Formula	Symmetry	System	Functional	Remark	Result
amorphous Si3N4, surface groups: 4.3 NH2/nm² + 4.3 NH/nm²	-	inhibitor layer of chlorotrimethylsilane (bound by SiMe3Cl + H* → SiC3H9* + HCl), 1.16 nm² surface unit cell, packing density 0.9 molecules/nm²	r²SCAN+rVV10	one patch of a glass that a learned potential made; the slab has a lower form; this layer may not form	fraction of the surface covered by the molecules' van der Waals spheres 0.28; diameter of the widest opening 8.3 Å; mean height of the molecules' top atoms above the surface 3.4 Å
gas-phase dissociation SiMe3Br → SiMe3 + Br	-	-	B2GP-PLYP-D3(BJ)//ωB97X-D3(BJ)	not checked against measurements	bond dissociation energy at 0 K 4.29 eV
cerium-doped ZrO2, monoclinic P21/c polymorph, 6.25% cation-site doping	-	polar-phase (111) in-plane lattice, ε_∥ = -3%, this phase in its lowest-energy epitaxial orientation, single quasirandom Zr30Ce2O64 supercell	r²SCAN+rVV10	-	volume per cation site 34.51 Å³; mean in-plane stress (positive if tensile) -7.3 GPa
non-crystalline Ga-Zn oxide of metal composition Ga:Zn = 5:1	-	O atom (bonded to 3 Ga; to 2 Ga without the defect; 2.45 Å from the defect) at an O vacancy holding one H (charge +1; as H on metal; the missing O was bonded to 3 Ga; nearest metals Ga at 1.8 Å, Ga at 2.2 Å, Ga at 2.4 Å, Ga at 3.3 Å and Ga at 3.5 Å)	r²SCAN	such values missed their lab check; a learned potential made the glass	quadrupole coupling C_Q of ¹⁷O 4.97 MHz; field-gradient asymmetry η 0.77
In-Ga-Zn oxide (amorphous, 2:1:1 metal atomic ratio)	-	In atom (bonded to 6 O at 2.11 to 2.44 Å) (the lower in coupling of 2 such), quenched, defect-free, sample ID 4	r²SCAN with semicore states	such values missed their lab check, which had only other elements; a learned potential made the glass	quadrupole coupling C_Q of ¹¹⁵In -171 MHz
h-BN-like bulk AlN (layers kept flat) with 50 cat.% Sc overall and alternating Sc-containing and Sc-free basal planes	-	relaxed lattice, Al24Sc24N48 simulation cell	PBEsol	-	lattice constant a 3.516 Å; lattice constant c 4.332 Å
gas-phase dissociative ionization e⁻ + TeEtF → TeEt + F⁺ + 2 e⁻	-	-	PBE0-D3(BJ)//ωB97X-D3(BJ)	not checked against measurements	thermochemical threshold energy at 0 K 20.90 eV
clean Ru(0001)	-	reaction HfCp2Cl2 → Hf(C5H5)2Cl* + Cl* (HfCp2Cl2 = dichlorobis(cyclopentadienyl)hafnium) at a full inhibitor layer of (dimethylamino)trimethylsilane (bound by SiMe3(NMe2) → SiC5H14N* + ½ H2; 1.9 per nm²), slab cell with a surface area of 1.57 nm²	r²SCAN+rVV10	an unconfirmed saddle; the inhibitors move aside, over an unknown barrier	reacting Hf-Cl distance at the transition state 3.40 Å; reacting Cl-Ru distance at the transition state 2.51 Å
monoclinic HfO2	P21/c	Re on Hf's site	HSE06	-	distance from the Re atom to its nearest neighbour, O (charge +3) 1.81 Å; displacement of the Re atom from the lattice site (charge +3) 0.03 Å; distance from the Re atom to its nearest neighbour, O (charge +2) 1.84 Å; displacement of the Re atom from the lattice site (charge +2) 0.06 Å; distance from the Re atom to its nearest neighbour, O (charge +1) 1.94 Å; displacement of the Re atom from the lattice site (charge +1) 0.05 Å
Li adatom on a free-standing 1H-WS2 monolayer containing a single top-layer S vacancy	-	-	r²SCAN+rVV10	not checked against measurements; the path crosses beside the opening	barrier to pass through the sheet from where it lands (from above) 5.38 eV; barrier to pass through the sheet from where it lands (from below) 5.19 eV
gas-phase reaction Bi(OMe)3 + H2O → Bi(OH)(OMe)2 + MeOH	-	-	PBE0-D3(BJ)	not checked against measurements	reaction enthalpy at 298 K 2.3 kJ/mol; reaction entropy at 298 K and 1 bar 33 J/(mol K)
Mo thermal ALD process Mo(CH2CHCH2)4/1,3-cyclohexadiene on Mo(110)	-	doses: 10 Pa for 2 s then 100 Pa for 10 s, with 5 s purges, chd: 1,3-cyclohexadiene	a mean-field microkinetic model on rev-vdW-DF2 (worse than guessing on published processes)	this model missed its lab check; the precursor already loosens a ligand as it lands; the model has no sink for the precursor's carbon, so any that stays limits growth; no growth of Mo, with solid C favoured; that may be false, as this functional puts deposition too far uphill	net Mo growth per cycle (200 °C) 0.00 atoms/nm²; net Mo growth per cycle (300 °C) 0.00 atoms/nm²; net Mo growth per cycle (400 °C) 0.00 atoms/nm²
the reaction CH2CH* → CH2* + CH* on Rh(211)	-	-	rev-vdW-DF2	this method missed its lab check	activation barrier from the adsorbed reactant 0.99 eV
gaseous Au(C2H4)	-	name: (ethylene)gold	CCSD(T)//ωB97X-D3(BJ)	not checked against measurements	vertical ionization energy 7.13 eV; adiabatic ionization energy 6.82 eV; vertical electron affinity 0.99 eV; adiabatic electron affinity (the anion is in loosely held pieces) 1.96 eV; anion vertical detachment energy (the anion is in loosely held pieces) 2.40 eV
zinc-blende GaAs	F-43m	Be on Ga's site, charge -1, no free-carrier scattering, 1e20 defects/cm³	r²SCAN + T-matrix and Boltzmann transport	this method missed its lab check on dopants that give free carriers; the defect's scattering is probably a little low	mean phonon-defect scattering rate from the force-constant change alone (0.5 THz) 0.0017 ns⁻¹; mean phonon-defect scattering rate from the force-constant change alone (1 THz) 0.038 ns⁻¹; mean phonon-defect scattering rate from the force-constant change alone (1.5 THz) 0.29 ns⁻¹; mean phonon-defect scattering rate from the force-constant change alone (2 THz) 2.6 ns⁻¹; mean phonon-defect scattering rate from the force-constant change alone (3 THz) 11 ns⁻¹; mean phonon-defect scattering rate from the force-constant change alone (4 THz) 3.6 ns⁻¹
SrPd3O4	Pm-3n	r2SCAN structure	r²SCAN+SOC	it has a gap, or nearly one, in some functional, so may be no metal	product ρλ of resistivity and mean free path (constant mean free path) 138 ×10⁻¹⁶ Ω m²
an isolated pair of neutral Zn and Kr atoms	-	lowest electronic state found, head-on collision, by centre-of-mass energy	scalar-relativistic ωB97M-V	not checked against measurements	distance of closest approach (at 1000 eV) 0.596 Å; distance of closest approach (at 3000 eV) 0.414 Å
substitutional Si on the Mo site in freestanding 2H-MoTe2 monolayer	-	-	HSE06	a lower bound, as the guest's own compounds aren't counted; not checked against measurements	formation energy when neutral (Mo-rich, with Si from diamond-structure Si) 3.09 eV; formation energy when neutral (Te-rich, with Si from diamond-structure Si) 2.09 eV
8-formula-unit BaTiO3 perovskite supercell with 5 Zr substituted for Ti	-	one quasi-random cell, stress-free, space group Amm2	r²SCAN+rVV10	not checked against measurements; functionals give different space groups	effective coordination number of Ti 4.9; largest displacement of Ti from its ideal site 0.20 Å; mean bond length of Zr 2.089 Å; shortest bond of Zr 2.035 Å; effective coordination number of Zr 5.9; largest displacement of Zr from its ideal site 0.05 Å
gas-phase dissociative ionization e⁻ + Hhfac → CF3C(OH)CHCO⁺ + CF3 + 2 e⁻	-	parent molecule: hexafluoroacetylacetone (enol)	r²SCAN-D4//ωB97X-D3(BJ)	-	thermochemical threshold energy at 0 K 10.45 eV
clean Cu(111)	-	HfI4 adsorbed on a full inhibitor layer of acetic acid (bound by AcOH → C2H3O2* + ½ H2; 6.7 per nm²), less one molecule per cell,, slab cell with a surface area of 1.48 nm²	r²SCAN+rVV10	-	shortest distance from the molecule's I to an inhibitor's O 3.20 Å; height of the precursor's Hf above the undisturbed layer's top heavy atom 2.4 Å; net Bader charge of the adsorbed molecule 0.06 e
Be and Zr co-doped wurtzite GaN (8.33% and 8.33% of cation sites, respectively)	-	stress-free, Ga40Be4Zr4N48 SQS supercell, one configuration, monodomain	LDA	the same calculation in r2SCAN+rVV10 missed its lab check	piezoelectric constant d33 4.5 pm/V; piezoelectric constant d31 -2.1 pm/V; piezoelectric constant d15 -3.6 pm/V; piezoelectric constant d33,f of a clamped film (along c) 3.17 pm/V
Ti(CH3)2(NH3)Cp2 adsorbed on N/Ti-terminated TiN(100)	-	-	optB88-vdW//rev-vdW-DF2	the same calculation in rev-vdW-DF2 missed its lab check	formation energy (against Ti(s), CH4(g), NH3(g) and H2(g)) 10.09 eV
In-Ga-Zn oxide (amorphous, 1:1:2 metal atomic ratio)	-	O atom (bonded to 1 In, 1 Ga and 1 Zn at 1.86 to 2.13 Å), quenched, defect-free, sample ID 5	r²SCAN	such values missed their lab check; a learned potential made the glass	quadrupole coupling C_Q of ¹⁷O 4.50 MHz; field-gradient asymmetry η 0.67